compound	system	functional	distance from H to O (the nearest O) [Å]	stretching force constant between H and O (the nearest O) [eV/Å²]	distance from H to O (the 2nd nearest O) [Å]	stretching force constant between H and O (the 2nd nearest O) [eV/Å²]	distance from H to O (the 3rd to 4th nearest O) [Å]	stretching force constant between H and O (the 3rd to 4th nearest O) [eV/Å²]
argutite (germanium oxide)	interstitial H atom, in the q = +1 charge state	DFT-PBEsol	1.02	30.8	1.87	-2.4	2.15	-0.5